Computed values

Li2HgGeO4 (Pmn21), interstitial H by r2SCAN, against HSE06's band edges → formation energy of H_i⁺ at the VBM relative to H2 gas -1.74 eV
Be4CdPo3Te2 (Imm2), H at an interstitial site (H_i) by r2SCAN, against HSE06's band edges → formation energy of H_i⁺ at the VBM relative to H2 gas 1.71 eV
PdSiSe (Pca21), H at an interstitial site (H_i) by r2SCAN, against HSE06's band edges → formation energy of H_i⁺ at the VBM relative to H2 gas 0.86 eV
scandium indium oxide (ScIn3O6) (R-3), H at an interstitial site (H_i) by r2SCAN, against HSE06's band edges → formation energy of H_i⁺ at the VBM relative to H2 gas -1.90 eV